Computed values

With r²SCAN, we obtain for La<sub>2</sub>Ac<sub>3</sub>Ni<sub>2</sub>Pd<sub>2</sub>In (P2/m) an enthalpy of formation of -0.5 eV/atom.

Calculations on Sc<sub>2</sub>MgC (R-3m) with r²SCAN yield an enthalpy of formation of -0.3 eV/atom.

Calculations on Mg<sub>3</sub>In<sub>2</sub>AlP<sub>3</sub>Se<sub>2</sub>S (Pmn2<sub>1</sub>) with r2SCAN+rVV10 yield an enthalpy of formation of -0.9 eV/atom.

Calculations on Zr<sub>15</sub>O<sub>29</sub>(TeO<sub>3</sub>) (P1) with r²SCAN yield an enthalpy of formation of -3.6 eV/atom.

Calculations on Ga3AlP4 (P-43m) with r²SCAN yield an enthalpy of formation of -0.6 eV/atom.

Calculations on Sc<sub>2</sub>Ni<sub>3</sub>ZnSb<sub>3</sub> (P3m1) with r2SCAN+rVV10 yield an enthalpy of formation of -0.7 eV/atom.

With r2SCAN+rVV10, we obtain for CsHf3ZrN5 (Pm) an enthalpy of formation of -1.7 eV/atom.

Calculations on Lu6ThZr20C26 (Fm-3m) with r²SCAN yield an enthalpy of formation of -0.8 eV/atom.